Calculated properties

Crystal, Space group, Method, Remark, K/G, Longitudinal sound velocity vL [km/s], vt [km/s], Mean sound speed [km/s], Debye temperature (ΘD) [K], Minimum lattice thermal conductivity κ_min [W/(m·K)]
molybdenum oxide (Mo2O5), I-4, r2SCAN+U, "metallic, and in good metals electrons carry most of the heat", 2.60, 6.76, 3.41, 3.83, 478, 1.3
MgNi2O3(O2), Cmcm, r2SCAN+U, "metallic, and in good metals electrons carry most of the heat", 2.36, 5.77, 3.00, 3.36, 423, 1.2
intermetallic La6Pt13Al4, Im-3m, r2SCAN meta-GGA, "metallic, and in good metals electrons carry most of the heat", 3.21, 3.94, 1.85, 2.08, 228, 0.58
SrGa2Si2O8 feldspar, -, r2SCAN meta-GGA, -, 3.00, 5.70, 2.74, 3.08, 380, 1.1
Ba3Sc2O5Se, P4/mmm, r2SCAN meta-GGA, -, 1.83, 5.17, 2.91, 3.24, 366, 0.88
barium copper arsenide (BaCuAs), P63/mmc, r2SCAN+rVV10, -, 1.54, 4.26, 2.52, 2.79, 285, 0.61
zirconium chromium phosphide (ZrCr6P4), P-6m2, r2SCAN meta-GGA, "metallic, and in good metals electrons carry most of the heat", 1.23, 6.78, 4.24, 4.67, 585, 1.5
molybdenum iron boride (Mo2FeB2), P4/mbm, r2SCAN meta-GGA, "metallic, and in good metals electrons carry most of the heat", 1.54, 7.95, 4.69, 5.19, 706, 2.0